Computed values

optB88-vdW//rev-vdW-DF2 gives SiHBr adsorbed on Si-terminated ZrSi2(021) (axes c < a < b) (remark: the same calculation in rev-vdW-DF2 missed its lab check) an E_f [SiH₄(g)/HBr(g)/H₂(g) reference] of -1.66 eV.

RPBE//rev-vdW-DF2 predicts that CH3CCH3 adsorbed on Al-terminated γ-TiAl(110) (remark: the same calculation in rev-vdW-DF2 missed its lab check) has a formation energy ΔE_f with respect to gaseous CH₄ and H₂ of 3.44 eV.

optB88-vdW//rev-vdW-DF2 predicts that CHNH adsorbed on Pt(111) (remark: the same calculation in rev-vdW-DF2 missed its lab check) has an E_f [CH₄(g)/NH₃(g)/H₂(g) reference] of 1.11 eV.

HSE06 (relaxed in HSE06) gives Cl_i in a-In-Ga-O (In:Ga = 1:5) (at a site where it rests at charge -1 as a chloride ion, with Cl bonded to Ga at 2.43 Å, Fermi level at the conduction band minimum, against ½Cl2) (remark: a learned potential made the glass; not checked against measurements; one site in one model) an E_f (q = -1) of -1.45 eV.

optB88-vdW//rev-vdW-DF2 gives Ti(N(CH3)2) adsorbed on Si/Ti-terminated C54-TiSi2(131) (axes a < b < c) (remark: the same calculation in rev-vdW-DF2 missed its lab check) a ΔE_f [Ti(s), CH₄(g), NH₃(g), H₂(g) reference] of 0.21 eV.

DD-PBE0 predicts that one added water molecule (whole or as two hydroxyls) in amorphous Ga-Zn oxide (Ga:Zn = 1:1) (at a site beside a void where it rests at charge 0 as two hydroxyls, with O bonded to Zn at 2.10 Å, Zn at 2.16 Å, Ga at 2.16 Å, and O bonded to Ga at 1.88 Å, Zn at 2.17 Å, Zn at 2.44 Å, Fermi level at the conduction band minimum, against water vapour) (remark: a learned potential made the glass; not checked against measurements, and a related check on crystals missed; without dispersion; one site in one model) has an E_f (q = 0) of -0.92 eV.

DFT-r2SCAN predicts that holes self-trapped as a peroxide in the +2 charge state in amorphous gallium zinc oxide (Ga:Zn atomic ratio 5:1) (on atoms within a few Å of an O site at the top of the valence band, originally bonded to Ga at 1.75 Å, Ga at 1.79 Å, Fermi level at the conduction band minimum, against the perfect film) (remark: a learned potential made the glass; not checked against measurements, and a related check on crystals missed; one site in one model; the holes would rather be in the valence band) has an E_f (q = +2) of 4.38 eV.

RPBE//rev-vdW-DF2 predicts that CH₃CHCH/Co(0001) (remark: the same calculation in rev-vdW-DF2 missed its lab check) has a formation energy ΔE_f with respect to gaseous CH₄ and H₂ of 3.40 eV.

DD-PBE0 predicts that one H2O molecule incorporated in a-InGaZnO₄ (intact or as two OH groups) (at a site beside a void where it rests at charge 0 as two hydroxyls, with O bonded to Zn at 2.03 Å, Zn at 2.20 Å, In at 2.29 Å, and O bonded to In at 2.18 Å, In at 2.19 Å, Fermi level at the conduction band minimum, against water vapour) (remark: a learned potential made the glass; not checked against measurements, and a related check on crystals missed; without dispersion; one site in one model) has an E_f (q = 0) of -1.20 eV.

optB88-vdW//rev-vdW-DF2 gives Ta(HBr)NBr₂ adsorbed on (101̄1)-oriented ε-TaN terminated by nitrogen atoms (remark: the same calculation in rev-vdW-DF2 missed its lab check; some starts fell apart, so it may be short-lived) a ΔE_f [Ta(s), HBr(g), NH₃(g), H₂(g) reference] of -6.04 eV.

DFT-r2SCAN predicts that the F_O defect in a-In-Ga-Zn-O with a cation ratio of In:Ga:Zn = 3:1:2 (at an O site originally bonded to In at 2.07 Å, In at 2.13 Å, In at 2.15 Å, Fermi level at the conduction band minimum, against ½F2 and ½O2) (remark: a learned potential made the glass; not checked against measurements; one site in one model) has an E_f (q = +1) of -1.89 eV.

optB88-vdW//rev-vdW-DF2 gives CH₂ adsorbed on the Si-terminated NbSi₂(101̄2) surface (remark: the same calculation in rev-vdW-DF2 missed its lab check) a formation energy ΔE_f with respect to gaseous CH₄ and H₂ of 0.46 eV.